Calculated properties

Crystal & Space group & Case & Method & Volume [Å³ per atom] \\
\hline
AlNaAsH & P6_3mc, No. 186 & -2% strain applied along the [11-20] axis & WC & 18.4 \\